Formula	Symmetry	System	Functional	Remark	Binding energy of the complex (positive = bound) for (Lu_Hf-S_O)⁺⁷ from Lu_Hf⁻¹ + S_O⁺⁸ [eV]
monoclinic HfO₂	P2₁/c	Lu–S complex (Lu_Hf–S_O)	HSE	Lu_Hf–S_O(+7) may not be converged; S_O(+8) may not be converged; a level of Lu_Hf–S_O may be missing	1.90